r²SCAN predicts that CdAlSbTe in R3m has a theoretical band gap of 1.42 eV.
HSE06 predicts that MgCd₂O₃ in Cmc2₁ has a theoretical min. direct gap of 2.28 eV.
r²SCAN predicts that the CaW₂Al₄ (1 0 1) surface in I4/mmm has an E_vac − E_F of 3.22 eV.
HSE06 gives MgBeSe2 in I-42d a highest principal lattice thermal conductivity at 300 K from the Peierls–Boltzmann equation with the HSE06 hybrid functional of 20.04 W/(m K) and a HSE06 gain in phonon thermal conductivity at 300 K on removing isotope scattering of 10.2 %.